DFT results

SnPb2CaTe4 (P2/m); PET-OMat-S (machine-learned potential) (remark: without LO-TO splitting); highest zone-center phonon frequency 157 cm⁻¹
AlAuTi (P-6m2); GGA-PBEsol; density of states within about 0.2 eV of the Fermi level 0.811 states/eV per atom; mean Fermi velocity 3.024 10⁵ m/s; energy relative to the F-43m structure -34.21 meV/atom
Be5Se2Te3 (I-4m2); PET-OMat-S (machine-learned potential); elastic constant C44 52.69 GPa; Poisson's ratio (Hill average) 0.216; longitudinal speed of sound in a polycrystal 4.999 km/s; transverse speed of sound in a polycrystal 3.008 km/s; elastic Debye temperature 361.7 K
AlCa3O (Pm-3m); MACE-MPA-0 (machine-learned potential); volume 23.0 Å³ per atom